First-principles data

monoclinic ordered In₀.₅Al₀.₅Te in Cm, No. 8
functional: MACE-MPA-0 (machine-learned potential)
formation energy: -0.39 eV per atom

trigonal Hf₂TaMoS₈ in P3m1, No. 156
functional: r²SCAN-L
calculated band gap: 0.00 eV

orthorhombic Ba₃NiRu₂Ir₃As₆ in F222, No. 22
functional: HSE
calculated band gap: 0.00 eV

cubic V₃Sb in Pm3̄n, No. 223, constrained to the Nb₃Sb lattice
functional: LAK
density of states within about 0.2 eV of the Fermi level: 0.621 states/eV per atom